DFT results

optB86b-vdW gives As2CaP2Pd2 (#71) a formation energy of -0.39 eV per atom. r2SCAN meta-GGA predicts that Cs2GeHgS4 (#5) (remark: without LO-TO splitting) has a highest zone-center phonon frequency of 407 cm⁻¹.